Simulation summary

Calculations on orthorhombic Ni2Mg5O8 (Immm) with r²SCAN+U yield a shear modulus G of 113 GPa and a Young's modulus of 275 GPa. With r2SCAN, we obtain for NiIr2O6 (P321) a largest local moment of 1.02 μB, a J_s of 0.22 T, a magnitude of the spin polarisation P at the Fermi energy of 19 % and an E(lowest non-FM order) − E(FM) of -20 meV per magnetic atom. With r2SCAN, we obtain for orthorhombic Cu3TiSi3 (Cmcm) a crystal density of 6.01 g cm⁻³, a ΔE vs. competing phases of 59 meV atom⁻¹, an atomization energy per atom of 4.56 eV per atom and a Fermi-level density of states of 0.29 per eV per atom. With r2SCAN, we obtain for La2PtAs2 (P63/mmc) a shear modulus G of 41 GPa and a Young's modulus of 107 GPa.